Computed values

crystal  symmetry  method  Zr 4d partial density of states at the Fermi level per eV per Zr atom  Nb 4d partial density of states at the Fermi level per eV per Nb atom  Ru 4d partial density of states at the Fermi level per eV per Ru atom
Zr2Nb2Ru  No. 139  r2SCAN  0.75  1.03  0.41